{"formula": "Gd3Ni8Sn4", "sg": "No. 186", "xc": "r2SCAN", "DOS at EF with SOC [per eV per atom]": 0.85}
{"formula": "Sc2TiAuO", "sg": "P4/mmm", "xc": "r2SCAN", "DOS at EF with SOC [per eV per atom]": 0.34}
{"formula": "NbVAu", "sg": "No. 2", "xc": "r2SCAN", "DOS at EF with SOC [per eV per atom]": 0.76}
{"formula": "HgPt2Se3", "sg": "No. 164", "xc": "r2SCAN", "DOS at EF with SOC [per eV per atom]": 0.12}
{"formula": "GdAuGe", "sg": "No. 186", "xc": "r2SCAN", "DOS at EF with SOC [per eV per atom]": 0.13}
{"formula": "DyCuSb2", "sg": "P4/nmm", "xc": "r2SCAN", "DOS at EF with SOC [per eV per atom]": 0.31}
{"formula": "La5RuIr2", "sg": "No. 8", "xc": "r2SCAN", "DOS at EF with SOC [per eV per atom]": 0.52, "cohesive energy per atom with spin-orbit coupling (SOC) [eV per atom]": 5.29}
{"formula": "KPu4Cl12", "sg": "Im-3", "xc": "r²SCAN+rVV10", "DOS at EF with SOC [per eV per atom]": 0.57}
{"formula": "Hf3Cu2Zn9", "sg": "No. 71", "xc": "r2SCAN", "DOS at EF with SOC [per eV per atom]": 0.42, "cohesive energy per atom with spin-orbit coupling (SOC) [eV per atom]": 3.00}
{"formula": "Fr3Sn2Br9", "sg": "No. 164", "xc": "r²SCAN+rVV10", "DOS at EF with SOC [per eV per atom]": 0.02}
{"formula": "YbCuGa3", "sg": "C2/m", "xc": "r2SCAN", "DOS at EF with SOC [per eV per atom]": 0.82}
{"formula": "HfZrPd2Ag2In2", "sg": "No. 115", "xc": "r2SCAN", "DOS at EF with SOC [per eV per atom]": 0.37}
{"formula": "Mg4Pt3", "sg": "No. 166", "xc": "r2SCAN", "DOS at EF with SOC [per eV per atom]": 0.30, "cohesive energy per atom with spin-orbit coupling (SOC) [eV per atom]": 3.95}
{"formula": "UIr", "sg": "No. 63", "xc": "r2SCAN", "DOS at EF with SOC [per eV per atom]": 1.55}
{"formula": "Hf3PtC", "sg": "No. 63", "xc": "r2SCAN", "DOS at EF with SOC [per eV per atom]": 0.49, "cohesive energy per atom with spin-orbit coupling (SOC) [eV per atom]": 7.16}
{"formula": "CaPtGa", "sg": "No. 189", "xc": "r2SCAN", "DOS at EF with SOC [per eV per atom]": 0.46}